DFT results

Formula & Symmetry & System & Method & Remark & Substitution energy [eV] \\
\hline
MgPb2Sn2S5 & R3m & Se substituting for S (site 3 of 5), 1 in 15 & r²SCAN & - & 0.14 \\
Ca$_3$Al$_2$P$_4$ & C2/c, #15 & Se-for-P substitution (6-fold site), on 1 of 16 sublattice sites & r2SCAN+rVV10 & - & 0.20 \\
Zr$_5$Te$_6$ & P-3m1, #164 & Lu-for-Zr substitution (site 1 of 4), on 1 of 15 sublattice sites & HSE & - & -0.15 \\
Ca2CuO3 & Immm & Li substituting for Cu, 1 in 5 & MACE-MPA-0 (machine-learned potential) & - & -1.71 \\
BaY2O4 & Cmcm & Cl substituting for O (next to 2 Y), 1 in 16 & SevenNet-0 (machine-learned potential) & - & 2.00 \\
Sc$_2$Ir$_2$O$_7$ & Fd-3m, #227 & vanadium-for-Ir substitution, on 1 of 8 sublattice sites & r2SCAN+rVV10 & doubtful: it includes the strain energy of another functional's geometry & -5.53 \\
stannite Cu2CdSiTe4 & I-42m & Hf substituting for Cd, 1 in 4 & r2SCAN+rVV10 & doubtful: it includes the strain energy of another functional's geometry & 1.07 \\
Ca2AgAl7 & P-4m2 & Cu substituting for Ag, 1 in 4 & HSE & - & 0.05 \\
Cd$_5$Zn$_3$S$_8$ & P3m1, #156 & Ga-for-Cd substitution (site 2 of 5), on 1 of 15 sublattice sites & r2SCAN+D3(BJ)+SOC & - & 1.00 \\
CaHfN$_2$ & R-3m, #166 & Cd-for-Ca substitution, on 1 of 16 sublattice sites & HSE & - & 3.10 \\
GeS & Amm2, #38 & Ga-for-Ge substitution (4-fold site), on 1 of 12 sublattice sites & HSE & doubtful: it includes the strain energy of another functional's geometry & 0.07 \\
L12 NbRu$_3$ & - & In-for-Nb substitution, on 1 of 8 sublattice sites & r2SCAN+SOC & doubtful & 2.03 \\
Li$_2$PtH$_6$ & Fm-3m, #225 & Bi-for-Pt substitution, on 1 of 8 sublattice sites & HSE & - & 8.03 \\
SnSi4 & Cm & B substituting for Si (site 2 of 5), 1 in 24 & vdW-DF3-opt2 & doubtful: it includes the strain energy of another functional's geometry & 0.54 \\
HfNbN$_2$ & P-6m2, #187 & Ta-for-Nb substitution (site 1 of 2), on 1 of 12 sublattice sites & GGA-PBEsol & - & 0.08 \\
monoclinic ZrO$_2$ & - & Ce-for-Zr substitution, on 1 of 8 sublattice sites & SG4 & - & 0.77 \\
Sr$_3$NBi & P6$_3$/mmc, #194 & S-for-N substitution, on 1 of 6 sublattice sites & HSE & doubtful: it includes the strain energy of another functional's geometry & -1.39 \\
TiCr2 & Fd-3m & Cu substituting for Cr, 1 in 16 & r2SCAN-L & doubtful: it includes the strain energy of another functional's geometry & 0.94 \\
HfRhGe & P31m, #157 & Zn-for-Ge substitution (next to 3 Hf and 6 Rh), on 1 of 9 sublattice sites & r²SCAN & - & 0.56 \\
RbCdCO$_3$F & P-6c2, #188 & Cs-for-Rb substitution, on 1 of 6 sublattice sites & PET-MAD-S 1.6 (machine-learned potential) & - & 0.16 \\
Mn$_2$CoGa & F-43m, #216 & vanadium-for-Co substitution, on 1 of 8 sublattice sites & r²SCAN & doubtful & -0.23 \\
Ni5As & C2/m & Zn substituting for As, 1 in 6 & PET-OMat-S (machine-learned potential) & - & 0.43 \\
fcc Ag & - & W substitutional, on 1 of 27 sublattice sites & r2SCAN-L & doubtful: it includes the strain energy of another functional's geometry & 3.87 \\
Sr2PtCu3Ge4 & C222 & Bi substituting for Ge (site 3 of 3), 1 in 12 & SOGGA & doubtful: it includes the strain energy of another functional's geometry & 0.42 \\
Ag$_2$HgI$_4$ & I-42m, #121 & Zn-for-Hg substitution, on 1 of 8 sublattice sites & HSE & - & -0.96 \\
K2 O6 Ru1 Sc1 & Fm$\bar{3}$m, #225 & point defect $\mathrm{Ba_{K}}$, sublattice concentration 1/8 & GGA-PBEsol & doubtful & -4.02 \\
HfZr$_2$NbN$_4$ & P4/mmm, #123 & Na-for-Zr substitution, on 1 of 8 sublattice sites & r²SCAN & doubtful & 2.00 \\
CdZn$_5$SSe$_5$ & P3m1, #156 & Ga-for-Zn substitution (site 1 of 5), on 1 of 15 sublattice sites & r²SCAN & - & 1.55 \\
tetragonal SrHfO$_3$ & I4/mcm, #140 & W-for-Hf substitution, on 1 of 6 sublattice sites & optB88-vdW & doubtful: it includes the strain energy of another functional's geometry & 5.96 \\
Y$_2$IrPt$_3$Al$_4$ & P-4m2, #115 & Ga-for-Al substitution (site 1 of 3), on 1 of 16 sublattice sites & BEEF-vdW & doubtful: it includes the strain energy of another functional's geometry & 0.46 \\
Co$_2$P & P-62m, #189 & Ni-for-Co substitution (4-fold site), on 1 of 18 sublattice sites & MACE-MPA-0 (machine-learned potential) & - & 0.05 \\
Cu$_2$GeS$_3$ & Imm2, #44 & Au-for-Ge substitution, on 1 of 5 sublattice sites & GGA-PBEsol & - & 1.26 \\